DFT results

With r2SCAN meta-GGA, we obtain for a (331) slab of Ir2CuAl (Fm-3m) a surface energy of 2.48 J/m².
Calculations on a (010) slab of LuB (Cmcm) with GGA-PBE yield a surface energy of 0.83 J/m².
Calculations on the (01-12) surface of ThCu2P2 (P-3m1) with r2SCAN meta-GGA yield a surface energy of 0.79 J/m².
Calculations on a (001) slab of KRu2P2 (I4/mmm) (alternative termination) with GGA-PBE yield a surface energy of 0.51 J/m².
With r2SCAN meta-GGA, we obtain for a (001) slab of BaTh3Au2 (P4/mmm) a surface energy of 0.70 J/m².
Calculations on a (10-1) slab of IrPS (P2_1/c) with r2SCAN meta-GGA yield a surface energy of 1.50 J/m².
Calculations on a (001) slab of RbLaRu4As4 (P4/mmm) with GGA-PBE yield a surface energy of 0.29 J/m².
With r2SCAN+rVV10, we obtain for a (0001) slab of ZnSiCl (P-3m1) a surface energy of 0.11 J/m².
With r2SCAN+rVV10, we obtain for the (01-12) surface of Cd5O2(OH)6 (R-3m) (remark: may be polar) a surface energy of 0.76 J/m².
With r2SCAN meta-GGA, we obtain for a (112) slab of Pt5AlP (P4/mmm) a surface energy of 1.58 J/m².
With r2SCAN+rVV10, we obtain for the (110) surface of SbO(PO4) (C2/c) a surface energy of 1.18 J/m².
Calculations on the (110) surface of YAu2 (I4/mmm) with r2SCAN+rVV10 yield a surface energy of 1.24 J/m².